ordered NbSe1.75S0.25 (P3m1, no. 156) / rev-vdW-DF2 (remark: doubtful: it includes the strain energy of another functional's geometry) / alloy formation enthalpy from the P-3m1 parent compounds NbSe2 and NbS2: 0.634 meV/atom